First-principles data

MgLaY (I4mm, no. 107), point defect Cd_Mg, substitution level 1/9 | r2SCAN-L (remark: doubtful: it includes the strain energy of another functional's geometry) | substitution energy: -0.41 eV
Mg2Pt3Pd8 (P-1, no. 2), neutral point defect V_Mg, 26-atom supercell, referenced to the pure elements | r2SCAN | defect formation energy: 3.33 eV
RhSn2 (I4/mcm, no. 140), point defect Li_Sn, substitution level 1/16 | r2SCAN | density of states within about 0.4 eV of the Fermi level: 0.390 states/eV per atom
MoCo3Si5 (P3m1), (11-20) surface, 3.8 Å film | LDA | work function: 4.91 eV
Zr2AgS4 (I41/amd), neutral Zr vacancy, 28-atom cell, from the pure elements | PBEsol | defect formation energy: 3.93 eV
MgRuFeP2 (I-4m2, no. 119), point defect Ni_Ru, substitution level 1/5 | HISS | density of states within about 0.4 eV of the Fermi level: 0.243 states/eV per atom
TiNiSb (F-43m, no. 216), (1 1 0) slab, t_film = 12.5 Å | HSE06 (remark: doubtful: it includes the strain energy of another functional's geometry) | surface energy: 1.19 J/m²
Mg2SbAsSe6 (R3, no. 146) | r2SCAN+D3(BJ) (remark: doubtful) | hole mass (harmonic mean over directions): 0.946 m_e
AuInTe2 (Pccm, no. 49), sheet, number of layers: 1 | HSE06+D3 | computed smallest direct gap: 2.933 eV
HfTa2Nb3N6 (P-6m2), neutral Hf-on-Ta antisite, 48-atom cell | HSE06 | density of states within about 0.4 eV of the Fermi level: 0.154 states/eV per atom
La4GeBiTe2 (P2/m, no. 10), point defect In_Bi, substitution level 1/4 | HISS | density of states within about 0.4 eV of the Fermi level: 0.231 states/eV per atom
PtNi2Te3Se3 (R3, no. 146) | r2SCAN+rVV10 | volume: 21.0 Å³ per atom
Zr2FePd (P4/mmm, no. 123), (1 1 0) slab, t_film = 9.0 Å | PBEsol | net moment: 0.06 μB per atom
HfTi3Zn8 (P3m1, no. 156), neutral point defect Zn_Ti (next to 4 Ti and 12 Zn), 36 atoms/cell | r2SCAN | density of states within about 0.4 eV of the Fermi level: 0.459 states/eV per atom | spin polarisation near the Fermi level: 1.35 % | net spin moment of the cell: 13.63 μB | largest spin moment on one atom: 1.476 μB
Sn2Si5 (C2/m, no. 12), point defect P_Si (site 2 of 5), substitution level 1/30 | PBEsol (remark: doubtful) | net spin moment of the cell: 0.239 μB | largest spin moment on one atom: 0.019 μB
La3Co2In4 (P3), Zn substituting for In (next to 3 In and 6 La), 1 in 12 | HSE06 (remark: doubtful: it includes the strain energy of another functional's geometry) | substitution energy: 0.24 eV
RhCo (P-3m1, no. 164), (11-20) slab, t_film = 7.8 Å | PBEsol | work function: 4.52 eV
HfTiCu3 (P4/nmm, no. 129) | PBEsol (remark: without LO-TO splitting) | top optical phonon: 314 cm⁻¹
BaPtPdAl2 (Cmme, no. 67) | v2-sregTM | density of states within about 0.2 eV of the Fermi level: 0.628 states/eV per atom
rutile iridium oxide, point defect Pt_Ir, substitution level 1/8 | PBEsol | density of states within about 0.4 eV of the Fermi level: 0.461 states/eV per atom
BaSrTiSe4 (P21/m, no. 11), neutral point defect V_Ba, 28-atom supercell, referenced to the pure elements | r2SCAN+D3(BJ)-ATM+SOC (remark: doubtful: it includes the strain energy of another functional's geometry) | defect formation energy: 7.58 eV
Ag4CuAuN2Te8 (P-4, no. 81) | HSE06 | energy of formation: 0.34 eV per atom
VWSn (I4/mmm, no. 139), (1 0 1) slab, t_film = 9.4 Å | r2SCAN | density of states within about 0.2 eV of the Fermi level: 0.850 states/eV per atom
Ga2PSb (Pmc21) | r2SCAN | elastic Debye temperature: 335.7 K